Simulation summary

Task: estimate the HSE06 ΔSCF on r²SCAN+rVV10 geometries result for an F atom (bonded to 3 Hf of the surface) of reacted ClF3 (split into ClF (on O) and 2 × F (on Hf)) on bare (-111) surface of monoclinic HfO<sub>2</sub> (adsorption density 0.76 nm⁻²) (remark: not checked against measurements; other products may be lower).
Answer: F 1s core-level shift vs. the mean of the 3 F atoms bonded to Cl in gas-phase ClF<sub>3</sub> -2.43 eV

Task: estimate the r²SCAN ΔSCF on r²SCAN+rVV10 geometries result for an F atom (in ClF; bonded to Cl) of reacted ClF3 (split into ClF (on La) and 2 × F (on La)) on bare hexagonal La<sub>2</sub>O<sub>3</sub>(0001) surface (adsorption density 0.83 nm⁻²) (remark: not checked against measurements; other products may be lower; a little less sure, as it converged slowly).
Answer: F 1s core-level shift vs. the mean of the 3 F atoms bonded to Cl in gas-phase ClF<sub>3</sub> -3.55 eV and final-state relaxation contribution to the F 1s core-level binding-energy shift vs. gaseous ClF<sub>3</sub> (F bonded to Cl, mean over 3 such atoms) -2.56 eV

Task: estimate the HSE06 ΔSCF on r²SCAN+rVV10 geometries result for an F atom (in F5Mo; bonded to Mo, and to Zn of the surface; F-Mo 2.01 Å, F-surface Zn 1.94 Å) of reacted MoF6 (split into F5MoO (with O from the slab, on Zn) and F (on Zn)) on pristine wurtzite ZnO(10-10) (adsorption density 0.75 nm⁻²) (remark: not checked against measurements; other products may be lower).
Answer: F 1s binding energy shift relative to F bonded to Mo in gas-phase MoF<sub>6</sub> -2.33 eV

Task: estimate the r²SCAN ΔSCF on r²SCAN+rVV10 geometries result for an F atom (bonded to H, and to Ti of the surface; donating an H bond to O) of intact adsorbed HF on clean anatase-TiO<sub>2</sub>(101) slab (adsorption density 0.86 nm⁻²) (remark: not checked against measurements).
Answer: F 1s binding energy shift relative to F bonded to H in gas-phase HF -1.77 eV, F 1s binding-energy shift excluding final-state relaxation, relative to F bound to H in gaseous HF 0.89 eV and F 1s core-level shift minus its initial-state part, relative to F bonded to H in gas-phase HF -2.66 eV